DFT results

With SevenNet-0 (machine-learned potential), we obtain for AuFeSe2 [R3m] a formation enthalpy of -0.07 eV per atom.
With LDA, we obtain for monoclinic WMoC2S2 [Cm] a formation enthalpy of 0.31 eV per atom.